{"formula": "Mg16Al12Sn", "sg": "Cm, #8", "xc": "DFT-r2SCAN", "density of electronic states at ε_F [per eV per atom]": 0.36}
{"formula": "LaGa2Sn2", "sg": "Cmcm", "xc": "DFT-r2SCAN", "density of electronic states at ε_F [per eV per atom]": 0.44}